Simulation summary

At the PBE+D3(BJ) level, AsB2In2N2Sb (space group R3m) (superlattice with a 2 + 2 repeat) (remark: doubtful: it includes the strain energy of another functional's geometry) shows an E_f of 0.02 eV atom⁻¹.

According to PET-OMat-S (machine-learned potential), omeiite (OsAs2) (space group Pnnm) has an E_f of -0.21 eV atom⁻¹.

At the PBEsol level, BiLuPSc (space group P2/m) (superlattice with a 1 + 1 repeat) shows an E_f of -1.11 eV atom⁻¹.

According to WC, tantalum diarsenide (space group I4/mmm) (remark: doubtful: it includes the strain energy of another functional's geometry) has an E_f of -0.30 eV atom⁻¹.

At the r²SCAN level, ordered Hf0.5Zr0.5N (space group C2/m) shows an E_f of -1.92 eV atom⁻¹.

At the PBE+D3 level, ordered Cd0.5Hg0.5O (space group P3m1) shows an E_f of -0.63 eV atom⁻¹.

According to r2SCAN+rVV10, SnGeSe4 (space group P-3m1) (1 + 1 superlattice) (remark: doubtful: it includes the strain energy of another functional's geometry) has an E_f of -0.28 eV atom⁻¹.

At the MACE-MPA-0 (machine-learned potential) level, CoFe2Ni2 (space group Cm) shows an E_f of 0.00 eV atom⁻¹.

According to PBEsol, CoIrPt (space group P3m1) (remark: not the ground state; doubtful: it includes the strain energy of another functional's geometry) has an E_f of 0.05 eV atom⁻¹.

According to PBE, AlCo2Cu2In (space group P3m1) (superlattice with a 1 + 1 repeat) has an E_f of 0.23 eV atom⁻¹.

According to r²SCAN, Mg3Sb2P4 (space group P-43m) has an E_f of -0.15 eV atom⁻¹.

At the MACE-MPA-0 (machine-learned potential) level, Ag2NbO6Ta (space group R-3) (superlattice with a 1 + 1 repeat) shows an E_f of -2.04 eV atom⁻¹.